Simulation summary

With DFT (LDA), we obtain for the Al_Zn defect in SnZnSr (P63/mmc, No. 194) (1 in 8) an electronic DOS in a window of about ±0.4 eV centered on the Fermi energy of 0.362 states/eV per atom.